| Crystal | Symmetry | System | Method | Remark | Result |
|---|---|---|---|---|---|
| amorphous In-Ga-Zn oxide (In:Ga:Zn = 1:1:4) | - | Ga atom (neighbours O at 1.83, 1.83 and 1.85 Å; H at 1.69 Å; nearest metal Zn at 2.91 Å; 1.69 Å from the defect) at an O vacancy holding two H (charge +2; as one H on metal and a hydroxyl; the missing O was bonded to 1 Ga and 2 Zn; nearest metals Ga at 1.8 Å, Zn at 1.9 Å, Zn at 2.9 Å, Ga at 3.3 Å and Zn at 3.4 Å) | HSE06 on r2SCAN geometries | such values missed their lab check; a learned potential made the glass | C_Q(⁷¹Ga) 12.5 MHz; EFG asymmetry parameter η 0.40 |
| gaseous C2F | - | name: fluoroethynyl radical | PBE0-D3(BJ)//ωB97X-D3(BJ) | not checked against measurements | first vertical ionization energy 11.36 eV; electron affinity (vertical) 2.91 eV; VDE (anion) 3.34 eV |
| CuAl | C2/m | Ni on Al's site, the 4i Al site whose nearest neighbor is Cu at 2.50 Å, cell with β = 125° | RPBE + defect scattering theory | not checked against measurements | direction-averaged residual resistivity per atomic percent in the dilute limit 7.49 μΩ cm per at.% |
| polar Pca2₁ HfO₂ containing Ca on 3.12% of cation sites together with compensating O-site vacancies on 1.56% of O sites | - | (111) layer under equibiaxial strain of -2%, one Hf₃₁CaO₆₃ special quasi-random cell, domain-wall-free switching with interchange of spacer and polar sublayers | DFT-PBEsol | not checked against measurements | polarisation switching barrier 59.1 meV per formula unit; reaction energy of polarization switching, E_final − E_initial, without dopant rearrangement 28.1 meV per formula unit; P_s along c (ΔP/2) 52.9 μC/cm² |
| free-standing (010) slab of monoclinic (P21/c) HfO₂ with 6 cation layers | - | 1 O per face in a 26 Å² surface unit cell, each replaced with 2 F | HSE06 on r2SCAN+rVV10 geometries | not checked against measurements | E_surf (mean of both faces, relative to the crystal and free HF and H2O at 0 K) 0.25 J/m2; E_rel w.r.t. bulk monoclinic P21/c, HF(g) and H₂O(g) at 0 K 69.2 meV per cation; reaction energy ΔE_r of the pristine film with HF, releasing H₂O, per O replaced by 2 F (negative if favourable) -1.938 eV; absolute difference in E_vac between the top and bottom surfaces 0.00 eV; ionisation energy minus that of the adsorbate-free film (taken from the bulk valence band edge, mean of both sides) 0.08 eV |
| HfO₂:(Al,V) in the polar Pca2₁ phase, on 6.25% and 6.25% of cation sites respectively | - | cell and ions relaxed to zero stress, single Hf₂₈Al₂V₂O₆₄ SQS cell, single-domain state, 1 along the long axis, 3 along P measured from the fluorite phase | DFT-PBEsol | not checked against measurements | C44 76 GPa; C55 37 GPa; C66 84 GPa |
| breaking of the silicon-silicon bond in Si(OH)₃-SiH₃ (a molecular model of silicon) by liquid water | - | neat H₂O, associative path, 2 added explicit H₂O | ωB97M-V/SMD//B3LYP-D4 | this method missed its lab check | complexation free energy at 25 °C (reactant complex minus separated reactants) 15.3 kJ mol⁻¹; ΔG for forming the first intermediate, an adduct, from the separate reactants at 25 °C 95.9 kJ mol⁻¹; free energy of intermediate 2 (an adduct) with respect to the isolated reactants at 25 °C 67.9 kJ mol⁻¹; Gibbs energy of the third transition state relative to the separated reactants (Si-Si breaks, 25 °C) 94.7 kJ/mol; G(product complex) − G(separated reactants) at 25 °C -102.8 kJ mol⁻¹ |
| amorphous indium gallium oxide with an atomic In:Ga ratio of 1:1 | - | Ga atom (bonded to 4 O; 3.97 Å from the defect) at interstitial H (charge +1; as a hydroxyl; nearest metals Ga at 2.3 Å, Ga at 2.3 Å, Ga at 2.5 Å, Ga at 2.9 Å and In at 3.2 Å) | LAK on r2SCAN geometries | such values missed their lab check; a learned potential made the glass; the sign means little, as η is near 1 | C_Q(⁷¹Ga) 12.0 MHz |
| amorphous In-Zn oxide (In:Zn = 1:1) | - | Zn atom (bonded to 4 O at 1.87 to 2.19 Å), defect-free, quenched sample 1 | HSE06 on r2SCAN geometries | such values missed their lab check; a learned potential made the glass | ⁶⁷Zn quadrupole coupling constant (C_Q) -35.9 MHz |
| gaseous IrO2Cl | - | name: chlorodioxoiridium | ωB97M-V//ωB97X-D3(BJ) | - | ground-state 2S + 1 value 1 |
| cyclo[CH(SiI₃)CHCHCHCH]* on Si-terminated NbSi₂(101̄2) | - | - | r2SCAN+rVV10//rev-vdW-DF2 | the same calculation in rev-vdW-DF2 missed its lab check | surface binding energy of the adsorbate, E_b (negative if bound) -1.73 eV; formation energy with HI(g), SiH₄(g), CH₄(g) and H₂(g) as reference species 2.77 eV |
| Ru(cyclo[C(CH₂CH₂)CHCHCHCHCH]) adsorbed on Ru(101̄5) | - | - | rev-vdW-DF2 | - | shortest Ru_ads–Ru_surf distance 2.46 Å; shortest C-Ru distance (adsorbate C, surface Ru) 2.09 Å; longest C-C bond length in the adsorbate 1.53 Å; max. Ru-C bond length (adsorbate) 2.31 Å |